Computed values

[DFT-PBEsol] orthorhombic SrPbTi₂O₆ (space group Pmm2, #25), +2.4% biaxial strain in the (100) plane: energy difference ΔE with respect to the unstrained lattice = 7.921 meV atom⁻¹, ⟨σ∥⟩ (tension positive) = 4.254 GPa
[DFT-PBE] BiTi2SbO6 (space group Cm): formation energy from the elements = -2.01 eV atom⁻¹
[PBE+D2] alpha-MgCl2 (space group R-3m), +1.2% biaxial strain in the (0001) plane: lowest optical phonon frequency at Γ (imaginary shown as negative) = 148.8 cm-1
[PET-OMat-S (machine-learned potential)] orthorhombic Pd₂CdAl₃ (space group Fmm2, #42): V/N = 17.4 Å^3/atom
[PET-OMat-S (machine-learned potential)] hexagonal tantalum digermanide (space group P6₂22, #180) (remark: without LO-TO splitting): highest phonon wavenumber at q = 0 (without LO–TO splitting) = 238 cm-1
[DFT-r2SCAN] trigonal In₃Te₂S (space group P3̄m1, #164), +0.75% biaxial strain in the (0001) plane: out-of-plane strain normal to (0001) = -0.940 %
[DFT-PBEsol] orthorhombic sodium sulfide (space group Pnma, #62) (remark: doubtful: it includes the strain energy of another functional's geometry): formation energy from the elements = -1.04 eV atom⁻¹; vs experiment: Na2S (cubic, Fm-3m): formation enthalpy -372 kJ/mol (298 K)
[WC] hexagonal AuAlSe₂ (space group P6₃/mmc, #194): calculated direct band gap = 1.039 eV